MS1 predicts that C14H8O2 (space group P21/c) (at 1 GPa) has a CBM effective mass of 2.75 m_0.

PBEsol predicts that KLiZn3O4 (space group Cm, No. 8) (+0.5% biaxial strain in the (001) plane) has a CBM effective mass of 0.28 m_0.